a 6-layer stack of BN in Ab Bc Ca Bc Ca Ab stacking (registry given bottom first, anions in caps) was studied in optB86b-vdW (remark: not checked against measurements), where its spacing between the facing atomic planes of layers 1 and 2 (from the bottom) equals 3.258 Å, its spacing between the facing atomic planes of layers 2 and 3 (from the bottom) equals 3.249 Å, its spacing between the facing atomic planes of layers 3 and 4 (from the bottom) equals 3.245 Å, its spacing between the facing atomic planes of layers 4 and 5 (from the bottom) equals 3.247 Å and its spacing between the facing atomic planes of layers 5 and 6 (from the bottom) equals 3.258 Å.

a 5-layer stack of H-MoTe2 in AbA CaC BcB CaC AbA stacking (registry given bottom first, anions in caps) was studied in LDA (remark: not checked against measurements), where its spacing between the facing atomic planes of layers 1 and 2 (from the bottom) equals 3.331 Å, its spacing between the facing atomic planes of layers 2 and 3 (from the bottom) equals 3.344 Å, its spacing between the facing atomic planes of layers 3 and 4 (from the bottom) equals 3.344 Å and its spacing between the facing atomic planes of layers 4 and 5 (from the bottom) equals 3.331 Å.

a 5-layer stack of InSe in AbbA BccB AbbA BccB CaaC stacking (registry given bottom first, anions in caps) was studied in LDA (remark: not checked against measurements), where its spacing between the facing atomic planes of layers 1 and 2 (from the bottom) equals 2.869 Å, its spacing between the facing atomic planes of layers 2 and 3 (from the bottom) equals 2.872 Å, its spacing between the facing atomic planes of layers 3 and 4 (from the bottom) equals 2.872 Å and its spacing between the facing atomic planes of layers 4 and 5 (from the bottom) equals 2.869 Å.

a 6-layer stack of MoS2 in AbA BcB AbA BcB CaC AbA stacking (sites lettered from the bottom, anions in capitals) was studied in optB86b-vdW (remark: not checked against measurements), where its spacing between the facing atomic planes of layers 1 and 2 (from the bottom) equals 3.037 Å, its spacing between the facing atomic planes of layers 2 and 3 (from the bottom) equals 3.036 Å, its spacing between the facing atomic planes of layers 3 and 4 (from the bottom) equals 3.036 Å, its spacing between the facing atomic planes of layers 4 and 5 (from the bottom) equals 3.035 Å and its spacing between the facing atomic planes of layers 5 and 6 (from the bottom) equals 3.038 Å.

a 6-layer stack of WS2 in AbA BcB AbA BcB CaC BcB stacking (sites lettered from the bottom, anions in capitals) was studied in optB86b-vdW (remark: not checked against measurements), where its spacing between the facing atomic planes of layers 1 and 2 (from the bottom) equals 3.067 Å, its spacing between the facing atomic planes of layers 2 and 3 (from the bottom) equals 3.066 Å, its spacing between the facing atomic planes of layers 3 and 4 (from the bottom) equals 3.066 Å, its spacing between the facing atomic planes of layers 4 and 5 (from the bottom) equals 3.065 Å and its spacing between the facing atomic planes of layers 5 and 6 (from the bottom) equals 3.067 Å.

Within rev-vdW-DF2, 4-layer GaSe with AbbA CaaC AccA CbbC stacking (registry given bottom first, anions in caps) (remark: not checked against measurements; sensitive to the choice of valence shells) is found to have a spacing between the facing atomic planes of layers 1 and 2 (from the bottom) of 3.206 Å, a spacing between the facing atomic planes of layers 2 and 3 (from the bottom) of 3.243 Å and a spacing between the facing atomic planes of layers 3 and 4 (from the bottom) of 3.206 Å.